At the PBEsol level, ZnMgSe2 (P3m1) (uniaxial strain ∥ [0001]: +4.5%, transverse dimensions constant) shows a mean electron mass of 0.12 m_e. At the HSE06 level, VSe (P63/mmc) ((0001) biaxial strain, ε = +2%) (remark: not the ground state) shows a net moment of 1.5 μB/atom. At the TASK level, Mo2NbSi3C6 (P3m1) shows a calculated band gap of 0.0 eV. According to HSE06, α-AuTi has a calculated band gap of 0.0 eV.